With MS-PBEl, we obtain for a two-dimensional (2D) nanosheet of rhombohedral F1 Ti1 (R-3m) (2-layer-thick film) a work function φ of 3.87 eV.
Calculations on the (11-20) surface of CaCu2As2 (P-3m1) (4.0 Å film) with HSE06 yield a work function φ of 4.36 eV.
Calculations on the (110) surface of Sc5RuPd4 (P4/mmm) (9.1 Å film) with HSE06 yield a work function φ of 3.74 eV.
Calculations on a (110) slab of cubic Li1 Mg1 Pt1 Sb1 (F-43m) (4.6 Å thick layer) with r2SCAN+rVV10 yield a work function φ of 3.55 eV.
Calculations on a (100) slab of tetragonal Ge1 Sb1 Ta1 (P4/nmm) (9.3 Å thick layer) with r2SCAN+SOC yield a work function φ of 4.46 eV.
Calculations on a (100) slab of monoclinic As2 P1 Pd8 (C2/m) (6.7 Å thick layer) with r2SCAN yield a work function φ of 4.78 eV.
Calculations on a (100)-oriented slab of Au1 Ti1 (ca. 14 Å thick, outermost gold exchanged for platinum) with vdW-DF (remark: doubtful) yield a work function φ of 3.82 eV.
With SG4, we obtain for a (110) slab of Heusler ZrCu2In (4.5 Å thick layer) a work function φ of 4.05 eV.
With PBEsol, we obtain for the (001) surface of Zr2TaGe6 (C222) (13.9 Å film) a work function φ of 3.71 eV.
With PBEsol, we obtain for a (101) slab of tetragonal Bi2 Ni1 Zr4 (I4/mcm) (11.5 Å thick layer) a work function φ of 3.58 eV.
Calculations on a (11-20) slab of hexagonal Al1 Cr1 N2 Ti4 (P-6m2) (5.9 Å thick layer) with HSE06 (remark: doubtful: this k-mesh is coarse for a metal) yield a work function φ of 3.10 eV.
Calculations on a (10-10) slab of rhombohedral Ga1 Mg2 (R32) (9.2 Å thick layer) with HSE06 yield a work function φ of 3.46 eV.
With HSEsol, we obtain for a (110)-oriented slab of Cu2 Pd1 Pt1 (roughly 8 angstroms thick) a work function φ of 5.37 eV.
Calculations on a (10-10)-oriented slab of La1 Ru1 Zn1 (~12 Å thick, indexed on the ordered crystal's axes, outermost La replaced by Y) with r2SCAN yield a work function φ of 3.04 eV.
Calculations on the (10-10) surface of Os2B3 (P63/mmc) (10.1 Å film) with PBEsol yield a work function φ of 5.26 eV.
Calculations on a (100)-oriented slab of Al2 Ga2 Mn3 (~8 Å thick, indexed on the ordered crystal's axes) with PBEsol yield a work function φ of 4.39 eV.